Computed values

## tetragonal Mg3HfRh4 in #123, (111) surface plane
DFT-r2SCAN results
work function: 3.91 eV

## tetragonal Hf2MoSi2 in #127, (211) surface plane
DFT-r2SCAN results
work function: 4.13 eV

## monoclinic Pd4Cu3 in #12, (310) surface plane
DFT-r2SCAN results
work function: 4.86 eV

## hexagonal ZrFe6Ge6 in #191, (10-11) surface plane
DFT-r2SCAN results
work function: 4.60 eV

## Heusler Ni2MnSn, (110) surface plane
DFT-r2SCAN results
work function: 4.49 eV

## GdNiAl2 in Cmcm, (041) surface
DFT-r2SCAN results
work function: 3.68 eV

## hexagonal Au2Ga2Sb in #194, (0001) surface plane
DFT-r2SCAN results
work function: 4.53 eV

## YSc2Mg2 in Cmcm, (100) surface
DFT-r2SCAN results
work function: 3.17 eV

## kappa-phase Zr9Mo4B, (0001) surface plane
DFT-r2SCAN results
work function: 3.33 eV

## rock-salt ScAs in Fm-3m, (100) surface
r²SCAN+rVV10 results
work function: 4.39 eV

## orthorhombic Ce2Ni2Zn in #71, (011) surface plane
DFT-r2SCAN results
work function: 2.27 eV

## Ti2InC in P63/mmc, (10-10) surface
r²SCAN+rVV10 results
work function: 4.13 eV

## Cs4Au in Cmmm, (110) surface
r²SCAN+rVV10 results
work function: 2.20 eV

## tetragonal Ta2WGa2 in #127, (211) surface plane
DFT-r2SCAN results
work function: 4.55 eV

## hexagonal HoMn6Sn4Ge2 in #191, (0001) surface plane
RPBE results
work function: 4.45 eV

## rhombohedral Ta2Mo5 in #166, (10-17) surface plane
DFT-r2SCAN results
work function: 4.57 eV

## tetragonal Fe5Ni6Ge in #123, (113) surface plane
DFT-r2SCAN results
work function: 4.86 eV

## orthorhombic BaCaBi3 in #52, (001) surface plane
r²SCAN+rVV10 results
work function: 3.65 eV

## tetragonal Pd4Se in #114, (102) surface plane
DFT-r2SCAN results
work function: 4.95 eV

## tetragonal Ti2AlSb3 in #115, (001) surface plane
DFT-r2SCAN results
work function: 4.60 eV

## Sr2Pt2Cd in Immm, (011) surface
DFT-r2SCAN results
work function: 3.26 eV

## orthorhombic Nb3PN in #63, (130) surface plane
DFT-r2SCAN results
work function: 3.76 eV

## tetragonal ordered RhIn0.5Ga0.5 in #123, (110) surface plane
DFT-r2SCAN results
work function: 4.60 eV

## orthorhombic ScTi2N2 in #71, (001) surface plane
DFT-r2SCAN results
work function: 2.52 eV

## Fe5Ir7 in Cmmm, (010) surface
DFT-r2SCAN results
work function: 4.66 eV

## Al5Ge in Cmmm, (101) surface
DFT-r2SCAN results
work function: 4.18 eV

## cubic Hf6Cu7Zn16 in #225, (100) surface plane
r²SCAN+rVV10 results
work function: 4.12 eV

## CsCl-type nickel monosilicide, (110) surface plane, no spin
DFT-r2SCAN results
work function: 4.74 eV
experimental value: NiSi (Pnma): work function = 4.82 eV

## NdCo9Si4 in I4/mcm, (001) surface
DFT-r2SCAN results
work function: 3.49 eV

## L21 Ru2NbAl, (110) surface plane
r²SCAN+rVV10 results
work function: 4.57 eV

## full-Heusler Co2FeGa, (210) surface plane
DFT-r2SCAN results
work function: 4.28 eV

## cubic LiIrIn2 in #225, (331) surface plane
DFT-r2SCAN results
work function: 3.82 eV